crystal & space group & system & method & remark & result \\
\hline
monoclinic Sr$_2$Mg$_2$Au$_2$Si$_3$Ge & C2, no. 5 & - & DFT-r2SCAN & - & cell volume per atom 20.8 A^3/atom \\
rhombohedral GeSb$_2$Se$_4$ & R-3m, no. 166 & - & rVV10 & - & modulus of rigidity (Hill average) 25.65 GPa; Hill-averaged Young's modulus 63.80 GPa; C$_{11}$ 90.37 GPa; C$_{12}$ 24.65 GPa; C$_{13}$ 25.81 GPa; C$_{33}$ 51.79 GPa \\
GaN & - & +2% biaxial strain in the (11-20) plane & BEEF-vdW & - & strain energy per atom 10.14 meV/atom; average in-plane stress (tensile positive) 6.874 GPa \\
trigonal TiAs$_2$O$_6$H$_2$ & P-3, no. 147 & - & rVV10 & - & formation energy -1.48 eV atom⁻¹ \\
Ag2BiGaSe4 & I-4 & - & DFT-HSE06 & - & formation energy -0.38 eV atom⁻¹ \\
orthorhombic BaGeO$_3$ & - & - & rigid-ion Morse (force field) & - & cell volume per atom 17.6 A^3/atom \\
cubic Ca$_6$SnSe$_2$S$_6$ & Fm-3m, no. 225 & - & DFT-HSE06 & - & min. optical phonon freq. at Γ (imag. as negative) 91.36 cm⁻¹ \\
tetragonal In$_6$P$_3$As$_2$Sb & P-4m2, no. 115 & - & DFT-PBEsol & - & computed E$_g$ 0.00 eV \\
rhombohedral Rb$_4$CsH$_5$ & R-3m, no. 166 & - & r2SCAN+D4 & without LO-TO splitting & highest Γ-point phonon frequency 759 cm⁻¹ \\
tetragonal Na$_2$Mg$_2$PAs & P4mm, no. 99 & - & DFT-HSE06 & - & computed E$_g$ 2.10 eV \\
orthorhombic Al$_4$P$_3$As & Amm2, no. 38 & -3% biaxial strain in the (010) plane & DFT-r2SCAN & - & cell volume per atom 20.2 A^3/atom \\
trigonal CdGeTeO$_6$ & P312, no. 149 & - & DFT-PBEsol & without LO-TO splitting & highest Γ-point phonon frequency 684 cm⁻¹ \\
La2InGe & Fm-3m & - & DFT-r2SCAN & - & formation energy -0.62 eV atom⁻¹ \\
triclinic Mg$_2$Si$_2$P$_2$SbAs & P1, no. 1 & - & r2SCAN+D4 & - & computed E$_g$ 1.24 eV \\
trigonal SnGeSi & P-3m1, no. 164 & +1.8% shear strain between [11-20] and [1-100] & DFT-PBEsol & without LO-TO splitting & highest Γ-point phonon frequency 409 cm⁻¹ \\
tetragonal Hf$_2$CuRh & P4/mmm, no. 123 & - & PET-OMat-S (machine-learned potential) & - & formation energy -0.48 eV atom⁻¹ \\